Calculated properties

formula; symmetry; system; functional; remark; result; measured
lithium sulfide (LiS); P6_3/mmc, #194; (0001)-plane biaxial strain: +4.5%; TPSS; -; calculated band gap 1.6 eV; -
strontium ruthenium manganese oxide (Sr2RuMnO6); P4/mbm, #127; -; r2SCAN; doubtful; magnetic moment 0.6 μB per atom; -
MgB2GeO6; R-3, #148; -; PBEsol; -; "elastic constant C13 72.75 GPa; elastic constant C33 223.1 GPa; elastic constant C44 72.18 GPa; Poisson's ratio (Hill average) 0.243; longitudinal speed of sound in a polycrystal 8.509 km/s; transverse speed of sound in a polycrystal 4.958 km/s"; -
palmierite-type V2Ba3O8; -; +1% uniaxial strain parallel to [1-100]; PBEsol; -; "median energy of the optical transitions 7.420 eV; energy relative to the unstrained cell 0.297 meV/atom; uniaxial stress, positive in tension 0.765 GPa"; -
AlB2N2Sb; P3m1, #156; -; OFR2; -; calculated band gap 0.0 eV; -
MnBa3Sb2O6; P-3m1, #164; 3 GPa; r2SCAN; -; magnetic moment 0.4 μB per atom; -
C6H14N4O4Te2; P-1, #2; -; LDA; -; electron effective mass 4.26 electron masses; -
Pb2SnZnSe4; Pm; on the lattice of Pb2SnZnS4; vdW-DF2; -; calculated band gap 0.8 eV; -
intermetallic FePt3Pd12; P4/mmm, #123; -; PBEsol; -; "density of states within about 0.4 eV of the Fermi level 1.418 states/eV per atom; spin polarisation near the Fermi level -8.09 %; largest spin moment on one atom 3.265 μB"; -
GaSiP; R3m, #160; -; PBEsol; -; volume 20 Å³ per atom; -
SeS; P1, #1; 6 GPa; HSE06+D3; -; calculated band gap 1.7 eV; -
barium zinc oxide (BaZn2O3); Immm, #71; -; HSE06; -; "lattice constant a 3.517 Å; lattice constant b 4.323 Å; lattice constant c 10.50 Å; density 6.574 g/cm³; mean distance to the nearest neighbour 2.136 Å"; -
Ga5N4P; I-4m2, #119; (001)-plane biaxial strain: +0.5%; r2SCAN; -; calculated band gap 0.0 eV; -
CsMg4SbAs2; P4/mmm; +1% biaxial strain in the (100) plane; r2SCAN; -; "hole mass (harmonic mean over directions) 1.171 m_e; energy relative to the unstrained cell 1.091 meV/atom; mean in-plane stress, positive in tension 0.626 GPa"; -
lead zinc selenide (PbZnSe2); Pmc2_1, #26; -; r2SCAN; -; "onset of strong absorption (10 per μm) 2.621 eV; reflectance at 589 nm 27.44 %; refractive index at 589 nm 3.200; extinction coefficient at 589 nm 0.025; refractive index at 193 nm 1.589; extinction coefficient at 193 nm 1.630"; -
zinc lead mercury sulfide (ZnPbHg6S8); Pm, #6; with the lattice vectors of ZnPbHg6Se8; PBEsol; -; calculated smallest direct gap 0.508 eV; -
CdIn4P4Se; R3m; -; PBEsol; -; hole mass (harmonic mean over directions) 0.117 m_e; -
C4H10N4O2; P-1, #2; 1 GPa; rVV10; doubtful: the cells may differ in a second way, such as a distortion that only some of them made, so their differences needn't come from the stated change; calculated band gap 4.5 eV; -
Ga2SiSe; I-42d; +1.5% shear strain between [100] and [001]; PBEsol; -; "onset of strong absorption (10 per μm) 1.684 eV; reflectance at 589 nm 43.98 %; refractive index at 589 nm 4.194; extinction coefficient at 589 nm 1.724; refractive index at 193 nm 1.018; extinction coefficient at 193 nm 2.457"; -
CoNi3Se4; P-43m; -1.5% biaxial strain in the (110) plane; mBEEF; -; "density of states within about 0.2 eV of the Fermi level 0.629 states/eV per atom; spin polarisation near the Fermi level 42.55 %; largest spin moment on one atom 1.473 μB"; -
RuP; Pnma; at 8 GPa; PBEsol; -; volume 13 Å³ per atom; -
C12H14Cl4N4O2Pt; P-1, #2; 1.5 GPa; MN15; -; calculated smallest direct gap 4.774 eV; -
intermetallic Co2CuAl4; I4/mmm, #139; -; PBEsol; doubtful; elastic constant C12 66.60 GPa; -
iron cobalt boride (FeCoB2); Amm2, #38; (100)-plane biaxial strain: +3%; LDA; -; magnetic moment 0.2 μB per atom; -
Ga4In3Sb4As3; R3m, #160; (0001)-plane biaxial strain: +1.2%; PBEsol; -; "energy relative to the unstrained cell 2.530 meV/atom; mean in-plane stress, positive in tension 1.222 GPa"; -
intermetallic Sc5NiAg4; P4/mmm, #123; -; HSE06; -; density of states within about 0.2 eV of the Fermi level 0.595 states/eV per atom; -
CO2; Pbcn; -; HSE06+D3; -; "lattice constant c 5.977 Å; density 1.563 g/cm³; mean distance to the nearest neighbour 1.162 Å"; CO2 (solid, Pa-3): density 1564 kg/m³ (194.25 K, solid at equilibrium with its vapour)
Ga2In2PSb3; P4mm, #99; -; PET-OMAD-S (machine-learned potential); doubtful: the cells may differ in a second way, such as a distortion that only some of them made, so their differences needn't come from the stated change; volume 25 Å³ per atom; -
cesium scandium fluoride (Cs3ScF6); Fm-3m, #225; -; WC; -; formation energy -3.3 eV per atom; -
FeCl2F6; R-3; -; SCAN+rVV10; -; "density of states within about 0.2 eV of the Fermi level 0.595 states/eV per atom; spin polarisation near the Fermi level 99.99 %; largest spin moment on one atom 2.373 μB"; -
intermetallic Ta4Au; I4/m, #87; -; EAM (force field); "doubtful: it relaxed to a cell whose proportions differ from the given one's by over 8%; without LO-TO splitting"; highest zone-center phonon 151 cm⁻¹; -
intermetallic BaAuZn2Ga; I4mm, #107; -; r2SCAN; -; "density of states within about 0.2 eV of the Fermi level 0.490 states/eV per atom; shear modulus (Hill average) 16.88 GPa; Young's modulus (Hill average) 46.30 GPa; elastic constant C11 107.7 GPa; elastic constant C12 21.57 GPa; elastic constant C13 50.26 GPa"; -